Calculated properties

α-cristobalite SiO2(101) with 4.9 single silanols per nm², reaction O-WF5* + Me2NNH2 → O-WF4(NHNMe2)* + HF (co-reactant's ligand exchange; following O-H* + WF6 → O-WF5* + HF; the grafted W is bonded to one O of the surface), 1.63 nm² cell by HSE06-D3(BJ)//r²SCAN+rVV10 -> theoretical initial band gap Eg of the thin slab with its surface states 4.51 eV, top of the slab's occupied states referenced to vacuum before the step -9.41 eV, position of the initial slab's lowest empty electronic state relative to E_vac -4.90 eV, theoretical electronic gap of the thin slab model with its surface states in the TS structure 4.19 eV, theoretical E_gap (thin slab, incl. surface states, after reaction, any gas product removed) 4.22 eV, highest occupied level of the slab relative to the vacuum level after the reaction and removal of any gaseous product -7.98 eV